First-principles data

We ran r2SCAN+rVV10 on Mn$_2$CoS$_2$O$_4$ (Cm) and found that its formation energy is -1.31 eV per atom.
When neutral interstitial H (H$_{\mathrm{i}}$) in In$_7$P$_6$As (C2) (28-atom cell) is calculated with r2SCAN+D3(BJ), the calculated widest gap near the Fermi level is 0.963 eV and the calculated gap between filled and empty levels is 0.000 eV.
We ran PBEsol+D3 on neutral antisite Ag on the Sb sublattice (Ag$_{\mathrm{Sb}}$) in RbNaAgSb (P2$_1$/m) (32-atom cell, from the pure elements) (remark: doubtful: it includes the strain energy of another functional's geometry) and found that its formation energy is 2.91 eV.
When the (100) facet of HfNi$_2$Si$_2$ (P4/nmm) (3.7 Å film) is calculated with PBEsol (remark: doubtful), the density of states within about 0.2 eV of the Fermi level is 0.648 states/eV per atom.
When MgGeP$_2$ (I-42d) is calculated with SCAN, the calculated widest gap near the Fermi level is 1.709 eV and the calculated gap between filled and empty levels is 1.709 eV. Experimentally, MgGeP2 (sphalerite, F-43m) has a band gap of 2.0 eV.
When La$_2$Ir$_2$Cu (C2/m) is calculated with vdW-DF2, the density of states within about 0.4 eV of the Fermi level is 0.608 states/eV per atom.
We ran r2SCAN+SOC on a Hf dopant on a Ti site (Hf$_{\mathrm{Ti}}$) (8-fold site) in D88 Ti$_5$Si$_3$ (1 in 30) and found that its density of states within about 0.4 eV of the Fermi level is 0.641 states/eV per atom.
We ran LDA+U on the (001) facet of FeNb$_2$O$_6$ (C2/m) (17.9 Å film) and found that its magnetic moment is 0.44 μB per atom.
We ran r2SCAN on neutral interstitial vanadium in Ag$_3$Mn$_3$VSe$_8$ (R-3m) (30-atom cell) and found that its largest shift of a host atom is 0.165 Å.
We ran PBEsol+DMFT on the neutral Ti vacancy (V$_{\mathrm{Ti}}$) in TiMnRhSn (F-43m) (32-atom cell) and found that its largest lasting moment of a d shell in the paramagnet is 2.057 μB and its largest instantaneous moment of a d shell is 2.659 μB.
When TiCuB (Cmcm) is calculated with PET-OMAD-S (machine-learned potential), the formation energy is -0.64 eV per atom.
We ran HSE06 on the (100) facet of ordered AlP$_{0.8}$Sb$_{0.2}$ (I-4) (4.4 Å film) and found that its surface energy is 1.17 J/m².